DFT results

Calculations on PdScLiGe in P-43m, #215 (-1% isotropic strain within the (111) plane) with PET-MAD-S 1.6 (machine-learned potential) yield a volume of 16.0 Å³ per atom.

Calculations on Ni3Ti in R-3m, #166 with OFR2 (remark: doubtful: it includes the strain energy of another functional's geometry) yield an energy relative to the I4/mmm structure of -59.71 meV/atom.

Calculations on AlTa2V3 in P4/mmm, #123 with optB88-vdW yield a computed band gap of 0.00 eV.

Calculations on γ-MnS in P63mc (spins up-up-down-down) with PBEsol+SOC yield a magnetic moment of 0.00 μB per atom.

Calculations on Ti8NiZn3 in P4/mmm with DFT (r2SCAN) yield a density of states within about 0.4 eV of the Fermi level of 0.795 states/eV per atom.

With rev-vdW-DF2, we obtain for ScSe3 in Cmcm (+2.4% uniaxial strain along [010]) a density of states within about 0.2 eV of the Fermi level of 0.198 states/eV per atom, an energy relative to the unstrained cell of 1.826 meV/atom and a uniaxial stress, positive in tension of 1.273 GPa.

Calculations on Mn3VSe6 in R-3, #148 (-1.6% isotropic strain within the (0001) plane) with DFT (r2SCAN) yield a magnetic moment of 1.40 μB per atom.

Calculations on Lu2Ba3S6 in I4/mmm, #139 with LAK yield a volume of 30.1 Å³ per atom.

Calculations on GaRuMnNb in F-43m, #216 (-1.5% isotropic strain within the (001) plane) with PBEsol+DMFT yield a largest lasting moment of a d shell in the paramagnet of 1.166 μB, a largest instantaneous moment of a d shell of 2.208 μB and a mass enhancement of the quasiparticles of 1.908.

With MACE-MPA-0 (machine-learned potential), we obtain for Ga2AgPSe2 in I-4m2, #119 (-0.5% isotropic strain within the (001) plane) a volume of 24.0 Å³ per atom.

With r2SCAN+D3(BJ), we obtain for Cu2S3 in R-3m, #166 a density of 5.060 g/cm³, a mean distance to the nearest neighbour of 2.344 Å, a lattice constant a of 3.435 Å, a lattice constant c of 21.52 Å and a mean distance from the S site to its first shell of neighbours of 2.385 Å.

With DFT (r2SCAN), we obtain for ZnAlMn2 in P4/mmm, #123 a lattice constant a of 3.852 Å, a lattice constant c of 3.678 Å, a density of 6.154 g/cm³ and a mean distance to the nearest neighbour of 2.663 Å.

Calculations on CaSbO3 in C2/m, #12 (lattice parameters set to BaSbO3 values) with DFT-PBEsol yield an elastic Debye temperature of 385.2 K.

With DFT (r2SCAN), we obtain for La2Cu2ZnCd in P-3m1 a formation energy of -0.25 eV per atom.

Calculations on GaCaF5 in C2/m, #12 with AM05 (remark: doubtful: it includes the strain energy of another functional's geometry) yield a formation energy of -3.20 eV per atom.

With PET-OMat-S (machine-learned potential), we obtain for OsTa4 in I4/m, #87 an elastic constant C44 of 89.93 GPa, a Poisson's ratio (Hill average) of 0.338, a longitudinal speed of sound in a polycrystal of 4.398 km/s, a transverse speed of sound in a polycrystal of 2.176 km/s and an elastic Debye temperature of 281.0 K.

Calculations on Al4VCr3 in P4/mmm, #123 with DFT-PBEsol yield a reflectance at 589 nm of 52.11 %, a refractive index at 589 nm of 3.109, an extinction coefficient at 589 nm of 3.014, a refractive index at 193 nm of 2.871 and an extinction coefficient at 193 nm of 2.157.

Calculations on AlTaSi in P21/m, #11 (+1.5% isotropic strain within the (010) plane) with DFT-PBEsol yield a density of states within about 0.4 eV of the Fermi level of 0.384 states/eV per atom, an energy relative to the unstrained cell of 4.085 meV/atom and a mean in-plane stress, positive in tension of 2.977 GPa.

Calculations on C18H10Cl2 in P-1 (at 2 GPa) with rev-vdW-DF2 yield a computed smallest direct gap of 1.012 eV.

With DFT-PBEsol, we obtain for AlFeRuZr in F-43m, #216 a magnetic moment of 0.16 μB per atom.

With DFT (r2SCAN), we obtain for potarite (HgPd) in P4/mmm, #123 (remark: without LO-TO splitting) a highest zone-center phonon of 155 cm⁻¹.

With HSE06+D3(BJ), we obtain for Sn4S5Te3 in P3m1, #156 (+2% strain along [1-100], no Poisson relaxation) a computed band gap of 0.00 eV.

With DFT (r2SCAN), we obtain for Ba3NiRu2Ir3As6 in F222 (+1.2% biaxial strain in the (100) plane) a density of states within about 0.4 eV of the Fermi level of 0.559 states/eV per atom, an energy relative to the unstrained cell of 3.008 meV/atom and a mean in-plane stress, positive in tension of 1.800 GPa.

Calculations on HgCu2O3 in C2/m, #12 with MACE-MPA-0 (machine-learned potential) yield a volume of 12.4 Å³ per atom.